First-principles data

Compound; Space group; Theory; Remark; Result
rhombohedral CuInF6 (copper indium fluoride); R-3, No. 148; r2SCAN+U; -; bulk modulus K 39 GPa
orthorhombic Ag2HgSiO4; Fmm2, No. 42; r2SCAN+rVV10 with independent particles and HSE06's gap, where absorption reaches 1 per μm; by direct transitions alone, 0.40 eV above the indirect gap; photon energy at α = 1 × 10⁴ cm⁻¹ 1.57 eV
trigonal FePtSbO6; P-31c, No. 163; r2SCAN+U; -; "G-modulus 94 GPa; Young modulus 243 GPa"
CdGaSbS; R3m; derived from AMSET without the carriers' screening of phonons (r2SCAN's bands fitted to HSE06's, with spin-orbit coupling), and from the phonons' Boltzmann equation (r2SCAN+rVV10); -; peak n-type ZT at 900 K with the lattice thermal conductivity scaled from 300 K 0.216